Computed values

Task: estimate the DFT-PBEsol result for PbHg3Te4 in P-43m.
Answer: longitudinal speed of sound in a polycrystal 2.408 km/s, transverse speed of sound in a polycrystal 0.750 km/s, elastic Debye temperature 75.98 K and hole mass (harmonic mean over directions) 0.930 m_e